Computed values

Crystal	Case	Functional	Remark	Bond length O-Si [Å]	Bond length O-Si (to the adsorbate) [Å]
(101) face of alpha-cristobalite SiO<sub>2</sub> carrying 4.9 hydroxyls per square nanometre as single silanols	surface O atom (bonded to Si, and to Si of the adsorbate; 0.1 Å above the adsorbate-free surface's top heavy atom) beside the adsorbed product of the step O-SiH(NMe2)2* + H2O → O-SiH(NMe2)(OH)* + HNMe2 (earlier: SiH(NMe2)3 binds at O-H and loses NMe2 as HNMe2), θ = 0.61 nm⁻²	r2SCAN+rVV10	the product may have lower forms	1.60	1.62